Simulation summary

r2SCAN gives Mo6Ta2Ti(10-10) (#162) (13.3 Å thin film) an average nearest-neighbour interatomic distance of 2.655 Å, a film thickness t from the outermost nuclear positions of 11.17 Å and a minimum nearest-neighbour distance of 2.586 Å.

LAK predicts that AsO3Sr (#12) (remark: doubtful) has a harmonic average of the effective mass of holes over crystal directions of 0.663 mₑ.